Simulation summary

vdW-DF-C09 predicts that the (10-11) surface of SrLa2 in P-3m1 (18.6 Å film) has a WF of 1.66 eV.
SCAN+rVV10 gives a (10-10) slab of strontium platinum silicide SrPt3Si2 in #194 (3.6 Å slab) a WF of 4.16 eV.
DFT-HSE06 gives an intermetallic Ni2Cu2Al3(11-20) slab in #160 (6.7 Å slab) a WF of 4.25 eV.
DFT-r2SCAN predicts that an intermetallic Pt2Pd8Bi(100) slab in #12 (6.9 Å slab) has a WF of 5.16 eV.